Calculated properties

| compound | method | remark | static dielectric constant |
|---|---|---|---|
| a-Si0.4Zr0.32Y0.28O0.762N0.732 | r2SCAN meta-GGA | a learned potential made the glass | 16.7 |
| amorphous As35Ge15Te50 | r2SCAN meta-GGA | a learned potential made the glass | 21.6 |